* wurtzite AlN alloyed with B at 4.17% of the cation sites, (0001)-oriented film at -3% biaxial strain, single Al46B2N48 special quasirandom structure, lowest unconstrained polarization-switching path found for 48 formula units: r2SCAN meta-GGA (remark: not checked against measurements) polarization switching barrier 93.6 meV per formula unit
* BaZrO3 crystallized in a perovskite lattice, (111)-oriented film under 0% biaxial strain, space group C2/m, pseudocubic setting with a ≤ b ≤ c: PBEsol on r²SCAN+rVV10 geometries (remark: not checked against measurements; its symmetry isn't settled) average oxygen Born charge along a -2.95 e, average Z*bb(O) -2.95 e, mean Z*cc(O) -2.96 e
* the reaction MoCl2* → MoCl* + Cl* on Mo(110) precovered with 7.1 N per nm², 1.12 nm² cell: RPBE//rev-vdW-DF2 (remark: the layer rearranges into a higher form than its reference, and a lower one may exist; the saddle has no imaginary mode on a rigid slab) activation energy (Ea) relative to the adsorbed reactant state 0.01 eV, reverse barrier height, Eb,rev, from products at infinite separation on the surface 0.37 eV
* polar orthorhombic Hf0.5Zr0.5O2 (space group 29) with cation-site Mg at 3.12% and compensating O vacancies on 1.56% of the O sublattice, one Zr16Hf15MgO63 quasi-random supercell as a single-domain (001) film, equibiaxial strain of +3%, Voigt axes set with 1 on the long axis and 3 on the polarization vector counted from the fluorite structure: DFT-LDA (remark: not checked against measurements) elastic constant C44 78 GPa, elastic constant C55 64 GPa, elastic constant C66 95 GPa